DFT results

crystal; space group; theory; result
RbPa(PO4)2; P-3; r2SCAN; energy separation between the two highest valence bands 0.00 eV
Ca3C3Se; P-6m2; r2SCAN; "11 component of the elastic stiffness tensor in Voigt notation 115 GPa; 12 component of the elastic stiffness tensor in Voigt notation 64.0 GPa; 13 component of the elastic stiffness tensor in Voigt notation 19.6 GPa; 33 component of the elastic stiffness tensor in Voigt notation 136 GPa; 44 component of the elastic stiffness tensor in Voigt notation 29.0 GPa"
Na2CaHf3O8; No. 160; r2SCAN; energy separation between the two highest valence bands 0.01 eV
Zn5Al; Amm2; r2SCAN; "colour parameter L* 93; CIELAB red-green coordinate a* 0.00; CIELAB b* (+ yellow, − blue) -1; CIELAB chroma 2"
Yb5Fe4Al17Si6; No. 123; r2SCAN; Fe spin moment magnitude (with SOC) 0.62 Bohr magnetons
TaNi9Sn2; No. 123; r2SCAN; atomic volume 12 Å3/atom
Zr4Rh7Ga6; No. 229; r2SCAN; "⟨q_Bader⟩(Zr) 1.75 e; ⟨q_Bader⟩(Rh) -0.99 e; ⟨q_Bader⟩(Ga) -0.01 e"
Mn2GaO4; No. 91; r2SCAN+U; "electron effective mass in the ab plane 2.7 m₀; electron mass parallel to the c-axis 9.6 m₀"